With PBEsol+SOC, we obtain for YPd2Si2 (No. 139) a near-Fermi-level density of states (DOS, window half-width ≈ 0.2 eV) of 0.499 states/eV per atom.
Calculations on BaPd2P2 (No. 139) with DFT (PBEsol) yield a crystal density of 7.477 g/cm3, a mean nearest-neighbour (NN) spacing of 2.587 Å, a cell parameter a of 4.322 Å and an average nearest-neighbor distance at the 16-coordinate Ba site of 3.268 Å.